Relaxed structures from a DFT study of atomic C adsorbed on Ni-terminated δ-Ni2Si(100) (axes b < a < c) precovered with 13.4 Si per nm²

They can include metastable forms and reference structures, such as a clean host or a free molecule. Learned potentials proposed many of the starting structures, and made any amorphous part.

A slab (CNi48Si38), relaxed in rev-vdW-DF2 with the first 32 atoms held:
87
Lattice="10.2355 0 0 -0.551 10.2207 0 0 0 22.5" pbc="T T F"
Ni 0.311 1.679 6
Ni 7.85 4.234 6
Ni 5.154 6.789 6
Ni 2.457 9.344 6
Ni 4.737 0.949 6.646
Ni 2.041 3.504 6.646
Ni 9.58 6.059 6.646
Ni 6.883 8.614 6.646
Si 9.008 0.055 6.872
Si 6.311 2.61 6.872
Si 3.615 5.165 6.872
Si 0.918 7.72 6.872
Si 2.542 1.332 7.232
Si -0.155 3.887 7.232
Si 7.384 6.443 7.232
Si 4.687 8.998 7.232
Ni 8.507 2.226 7.459
Ni 5.81 4.782 7.459
Ni 3.114 7.337 7.459
Ni 0.417 9.892 7.459
Ni 6.777 0.401 8.104
Ni 4.081 2.956 8.104
Ni 1.384 5.511 8.104
Ni 8.923 8.067 8.104
Ni 0.762 2.154 8.508
Ni 8.3 4.709 8.508
Ni 5.604 7.264 8.508
Ni 2.907 9.819 8.508
Ni 9.268 0.329 9.154
Ni 6.571 2.884 9.154
Ni 3.874 5.439 9.154
Ni 1.178 7.994 9.154
Si 4.994 1.226 9.282
Si 2.294 3.779 9.282
Si 9.841 6.333 9.319
Si 7.145 8.889 9.306
Si 8.767 2.501 9.715
Si 6.089 5.058 9.682
Si 3.376 7.611 9.732
Si 0.672 10.176 9.693
Ni 2.796 1.612 9.913
Ni 0.093 4.156 9.935
Ni 7.657 6.724 9.916
Ni 4.945 9.276 9.912
Ni 7.239 0.903 10.614
Ni 4.582 3.48 10.64
Ni 1.84 5.989 10.591
Ni 9.41 8.591 10.687
Ni 0.246 1.593 11.125
Ni 7.775 4.178 11.099
Ni 5.143 6.687 11.063
Ni 2.367 9.314 11.081
Ni 4.685 0.947 11.538
Ni 2.038 3.494 11.546
Ni 9.518 6.079 11.61
Ni 6.864 8.566 11.573
Si 0.882 7.656 11.945
Si 8.929 0.004 11.966
Si 6.255 2.559 11.985
Si 3.584 5.095 11.978
Si 2.482 1.304 12.149
Si 7.297 6.359 12.138
Si -0.19 3.877 12.189
Si 4.642 8.968 12.155
Ni 3.138 7.308 12.431
Ni 8.502 2.247 12.601
Ni 5.795 4.753 12.732
Ni 0.429 9.849 12.697
Ni 6.695 0.335 13.018
Ni 1.332 5.494 13.048
Ni 4.021 2.833 13.198
Ni 8.671 7.876 13.307
Si 0.34 1.701 13.763
Si 2.322 9.144 13.83
Si 4.533 0.713 14.01
Si 7.686 3.962 14
Si 4.891 6.584 13.989
Si 1.973 3.442 14.062
Si 9.395 5.766 14.072
Si 6.541 8.443 14.081
Si 2.585 6.903 14.697
Si 9.506 9.443 14.671
Si 7.932 1.518 14.774
Si 5.182 4.094 14.871
C 9.621 0.9 15.135
Si 6.264 0.04 15.498
Si 1.081 5.229 15.477

A slab (CNi48Si38), relaxed in rev-vdW-DF2 with the first 32 atoms held:
87
Lattice="10.2355 0 0 -0.551 10.2207 0 0 0 22.5" pbc="T T F"
Ni 0.311 1.679 6
Ni 7.85 4.234 6
Ni 5.154 6.789 6
Ni 2.457 9.344 6
Ni 4.737 0.949 6.646
Ni 2.041 3.504 6.646
Ni 9.58 6.059 6.646
Ni 6.883 8.614 6.646
Si 9.008 0.055 6.872
Si 6.311 2.61 6.872
Si 3.615 5.165 6.872
Si 0.918 7.72 6.872
Si 2.542 1.332 7.232
Si -0.155 3.887 7.232
Si 7.384 6.443 7.232
Si 4.687 8.998 7.232
Ni 8.507 2.226 7.459
Ni 5.81 4.782 7.459
Ni 3.114 7.337 7.459
Ni 0.417 9.892 7.459
Ni 6.777 0.401 8.104
Ni 4.081 2.956 8.104
Ni 1.384 5.511 8.104
Ni 8.923 8.067 8.104
Ni 0.762 2.154 8.508
Ni 8.3 4.709 8.508
Ni 5.604 7.264 8.508
Ni 2.907 9.819 8.508
Ni 9.268 0.329 9.154
Ni 6.571 2.884 9.154
Ni 3.874 5.439 9.154
Ni 1.178 7.994 9.154
Si 4.995 1.224 9.302
Si 2.304 3.787 9.293
Si 9.852 6.349 9.334
Si 7.147 8.892 9.304
Si 8.8 2.48 9.735
Si 6.051 5.061 9.731
Si 3.347 7.625 9.723
Si 0.694 10.147 9.683
Ni 2.789 1.596 9.914
Ni 0.121 4.179 9.9
Ni 7.653 6.732 9.889
Ni 4.933 9.263 9.922
Ni 7.252 0.839 10.574
Ni 4.492 3.46 10.604
Ni 1.855 6.08 10.715
Ni 9.482 8.58 10.718
Ni 7.836 4.209 10.976
Ni 0.301 1.475 11.15
Ni 5.039 6.733 11.072
Ni 2.298 9.242 11.201
Ni 2.008 3.488 11.538
Ni 4.672 0.932 11.568
Ni 9.502 6.041 11.588
Ni 6.864 8.554 11.561
Si 6.254 2.53 11.841
Si 10.026 3.821 12.13
Si 3.55 5.107 12.116
Si 7.242 6.34 12.091
Si 8.422 10.168 12.06
Si 2.472 1.294 12.157
Si 4.645 8.947 12.166
Si 0.782 7.638 12.264
Ni 8.456 2.229 12.381
Ni 5.8 4.649 12.436
Ni 3.115 7.291 12.69
Ni 6.757 0.354 13.01
Ni 0.448 9.873 13.001
Ni 1.227 5.385 13.093
Ni 3.888 2.922 13.223
Ni 8.619 7.85 13.218
Si 0.056 1.6 13.834
Si 2.602 9.345 13.93
Si 1.765 3.312 14.034
Si 9.2 5.697 14.031
Si 4.701 0.935 14.071
Si 7.401 4.046 14.07
Si 6.589 8.499 14.084
Si 4.756 6.923 14.358
Si 8.044 1.787 14.65
Si 5.055 4.497 14.656
C 3.16 7.759 14.762
Si -0.129 8.522 14.822
Si 1.587 6.872 14.942
Si 6.529 0.18 15.465
Si 0.701 4.859 15.554

A slab (CNi48Si38), relaxed in rev-vdW-DF2 with the first 32 atoms held:
87
Lattice="10.2355 0 0 -0.551 10.2207 0 0 0 22.5" pbc="T T F"
Ni 0.311 1.679 6
Ni 7.85 4.234 6
Ni 5.154 6.789 6
Ni 2.457 9.344 6
Ni 4.737 0.949 6.646
Ni 2.041 3.504 6.646
Ni 9.58 6.059 6.646
Ni 6.883 8.614 6.646
Si 9.008 0.055 6.872
Si 6.311 2.61 6.872
Si 3.615 5.165 6.872
Si 0.918 7.72 6.872
Si 2.542 1.332 7.232
Si -0.155 3.887 7.232
Si 7.384 6.443 7.232
Si 4.687 8.998 7.232
Ni 8.507 2.226 7.459
Ni 5.81 4.782 7.459
Ni 3.114 7.337 7.459
Ni 0.417 9.892 7.459
Ni 6.777 0.401 8.104
Ni 4.081 2.956 8.104
Ni 1.384 5.511 8.104
Ni 8.923 8.067 8.104
Ni 0.762 2.154 8.508
Ni 8.3 4.709 8.508
Ni 5.604 7.264 8.508
Ni 2.907 9.819 8.508
Ni 9.268 0.329 9.154
Ni 6.571 2.884 9.154
Ni 3.874 5.439 9.154
Ni 1.178 7.994 9.154
Si 4.996 1.218 9.273
Si 2.302 3.787 9.31
Si 9.836 6.336 9.304
Si 7.147 8.888 9.315
Si 8.768 2.511 9.7
Si 6.082 5.063 9.678
Si 3.395 7.592 9.744
Si 0.662 10.178 9.7
Ni 2.81 1.621 9.876
Ni 0.096 4.162 9.934
Ni 7.639 6.712 9.949
Ni 4.955 9.273 9.909
Ni 1.883 5.95 10.604
Ni 9.351 8.612 10.645
Ni 7.315 0.861 10.653
Ni 4.548 3.531 10.682
Ni 2.385 9.315 11.009
Ni 0.221 1.609 11.079
Ni 7.781 4.191 11.142
Ni 5.118 6.6 11.173
Ni 4.673 0.91 11.526
Ni 2.046 3.442 11.585
Ni 9.55 6.073 11.578
Ni 6.824 8.599 11.6
Si 6.283 2.552 11.779
Si 0.864 7.682 11.863
Si 8.923 0.009 12.108
Si 2.434 1.23 12.074
Si -0.167 3.862 12.184
Si 3.578 5.052 12.159
Si 7.324 6.375 12.193
Si 4.629 8.955 12.152
Ni 3.062 7.352 12.433
Ni 0.371 9.836 12.602
Ni 8.548 2.253 12.707
Ni 5.849 4.685 12.975
Ni 1.358 5.446 13.045
Ni 6.618 0.487 13.145
Ni 3.889 2.674 13.225
Ni 8.729 8.038 13.224
Si 4.961 6.672 13.836
Si 7.978 4.286 13.878
Si 4.265 0.48 13.989
Si 0.203 1.489 13.952
Si 6.615 8.463 14.035
Si 2.067 8.956 14.015
Si 1.827 3.31 14.069
Si 9.558 6.067 14.079
Si 5.84 2.763 14.323
Si 2.724 6.741 14.701
Si -0.279 9.307 14.818
C 6.966 1.451 14.998
Si 8.569 2.364 15.208
Si 1.122 5.169 15.48
Si 5.542 10.119 15.463
